crystal & symmetry & system & functional & remark & substitution energy E_sub [eV] \\
\hline
In4Te2SeS & R3m & Si substituting for In (site 1 of 4), 1 in 16 & r²SCAN+D3(BJ)-ATM+SOC & - & 1.87 \\
HfMn2Ga5 & C2/m & Ta substituting for Hf, 1 in 4 & r²SCAN & - & 1.21 \\
triclinic Pt4S3Se4Te & No. 1 & N substitutional on S (site 2 of 3), substituted fraction x = 1/6 & optB88-vdW & doubtful: it includes the strain energy of another functional's geometry & 3.53 \\
tetragonal MgAu6 & No. 123 & Li substitutional on Au (8-fold site), substituted fraction x = 1/24 & r²SCAN & - & -0.84 \\
cubic perovskite BaNbO3 & - & Cl substitutional on O, substituted fraction x = 1/24 & HSE06 & - & 4.73 \\
hexagonal YGaO3 & No. 185 & Se substitutional on O (site 3 of 4), substituted fraction x = 1/18 & HSE06 & - & 4.23 \\
tetragonal KBrF4 & No. 140 & Ba substitutional on K, substituted fraction x = 1/4 & WC & doubtful: it includes the strain energy of another functional's geometry & -2.50 \\
triclinic MgPb6S7 & No. 2 & P substitutional on S (site 4 of 4), substituted fraction x = 1/14 & r²SCAN+rVV10+SOC & doubtful: it includes the strain energy of another functional's geometry & 2.21 \\
trigonal SrZnO2 & No. 152 & F substitutional on O, substituted fraction x = 1/18 & r²SCAN & - & 0.42 \\
monoclinic Sc5Ga3 & No. 12 & Y substitutional on Sc (site 3 of 4), substituted fraction x = 1/20 & r²SCAN+SOC & doubtful: it includes the strain energy of another functional's geometry & 0.02 \\
double perovskite Ca2NiWO6 & - & Pt substitutional on Ni, substituted fraction x = 1/4 & LDA & doubtful: it includes the strain energy of another functional's geometry & 2.57 \\
cubic ZrNi4Ga & No. 216 & Cd substitutional on Ga, substituted fraction x = 1/4 & r²SCAN & - & 0.43 \\
hexagonal YCu2Al3 & No. 191 & Zn substitutional on Al, substituted fraction x = 1/18 & GAM & doubtful: it includes the strain energy of another functional's geometry & 0.00 \\
monoclinic Cs4Fe2O5 & No. 15 & Ge substitutional on Fe, substituted fraction x = 1/8 & r²SCAN & not the ground state & -0.58 \\
orthorhombic LaAl4 & No. 71 & Y substitutional on La, substituted fraction x = 1/5 & TM & doubtful: it includes the strain energy of another functional's geometry & 0.60 \\
hexagonal BaPtCu & No. 187 & Ni substitutional on Pt, substituted fraction x = 1/8 & OFR2 & doubtful: it includes the strain energy of another functional's geometry & 1.65 \\